[GGA-PBEsol] MgIr₂Zn₆, (112̄0) surface slab, film thickness ca. 7 Å, Miller–Bravais indices {10-10} in the hexagonal parent, Cd substitution at the outermost Zn positions: work function = 4.2 eV
[r²SCAN] La₂Pt₄Ga₃Si (C222), Hg_{Ga} center (5-fold site), 1/9 substitution: density of states within about 0.4 eV of the Fermi level = 0.470 states/eV per atom
[HSEsol] Mn₂FeGaC (P2/m), Ge_{C} center, 1/6 substitution: density of states within about 0.4 eV of the Fermi level = 0.317 states/eV per atom, spin polarisation near the Fermi level = -19.30 %, net spin moment of the cell = 56.23 μB, largest spin moment on one atom = 3.791 μB
[GGA-PBEsol] Sc₆PtSe₂ (P6̄2m): elastic constant C33 = 127.7 GPa, elastic constant C44 = 61.88 GPa, Poisson's ratio (Hill average) = 0.305, longitudinal speed of sound in a polycrystal = 4.883 km/s, transverse speed of sound in a polycrystal = 2.584 km/s, elastic Debye temperature = 319.4 K
[GGA-PBEsol] Tl2RuCl2Br4 (C2/m), (001) surface, 11.7 Å film: work function = 5.7 eV
[PET-OMat-S (machine-learned potential)] Ba₂SrSn₂Sb₄ (C2/m), (010) surface plane, d_slab = 5.3 Å: surface energy = 0.3 J/m2
[HSE06] BaIrIn2 (Cmcm), (001) surface, 12.1 Å film: calculated band gap = 0.0 eV
[SG4] MoCo₃Si₄ (R3), neutral Mo_{Si} center (next to 6 Co, 1 Mo and 6 Si), 32 atoms per supercell, pure elements as reference (remark: doubtful: it includes the strain energy of another functional's geometry): defect formation energy = 2.1 eV
[HSE06] ZrTaNb2 (P4/mmm), neutral Zr vacancy, 32-atom cell, from the pure elements (remark: doubtful: it includes the strain energy of another functional's geometry): defect formation energy = 2.6 eV
[r²SCAN] WMoRh₂Co₄ (Amm2), neutral Va_{W} center, 32 atoms per supercell, pure elements as reference: defect formation energy = 3.1 eV
[LDA] ZrSn2S5Se (Cm), sheet, 1 layer (remark: doubtful: it includes the strain energy of another functional's geometry): energy of formation = -0.8 eV/atom
[r2SCAN+rVV10] RhNi₃ (Pm3̄m), (111) surface plane, d_slab = 6.2 Å (remark: doubtful): orbital moment of the most magnetic element = 0.073 μB
[HSE06] In5N3As2 (R-3m), (11-20) surface, 3.5 Å film (remark: doubtful: this k-mesh is coarse for a metal): ionization energy = 5.4 eV
[HSEsol] MgZn₂F₆ (P3̄1m), (101̄0) surface plane, d_slab = 8.8 Å: calculated smallest direct gap = 6.856 eV
[PBEsol+D3(BJ)] Ga₅P₂Sb₃ (Imm2), (100) surface plane, d_slab = 8.3 Å: ionization energy = 4.8 eV
[HISS] Nb₄AgSnC₂ (P6̄m2), (112̄0) surface plane, d_slab = 4.8 Å (remark: doubtful: it includes the strain energy of another functional's geometry): surface energy = 2.2 J/m2